First-principles data

rev-vdW-DF2 predicts that an adlayer of CO on Si-terminated IrSi(011) (axes b < a < c) (1.57 nm² cell) (remark: not checked against measurements) has an adsorption energy per adsorbate averaged over the adlayer, 0.6 per square nanometre, negative if bound of -1.51 eV, an adsorption energy per adsorbate averaged over the adlayer, 2.5 per square nanometre, negative if bound of -1.44 eV, an adsorption energy per adsorbate averaged over the adlayer, 5.1 per square nanometre, negative if bound of -1.44 eV, an adsorption energy per adsorbate averaged over the adlayer, 10.2 per square nanometre, negative if bound of -1.09 eV and an adsorption energy per adsorbate averaged over the adlayer, 12.7 per square nanometre, negative if bound of -0.83 eV.